{"compound": "K2NaInI4", "space_group": "P2/m", "system": "-0.75% uniaxial strain along [010]", "method": "r2SCAN", "first-shell Na bond distance (max.) [angstrom]": 3.349, "average transverse strain [%]": 0.252}
{"compound": "PtTl2F6", "space_group": "Fm-3m, No. 225", "method": "PBEsol", "volume per atom [A^3/atom]": 17.2}